Simulation summary

HSE run on AgHg2GaTe4 (#121) finished: theoretical least direct gap = 0.55 eV, theoretical band gap with spin-orbit coupling = 0.27 eV, density = 6.84 g/cm³, energy above competing phases = 3 meV/atom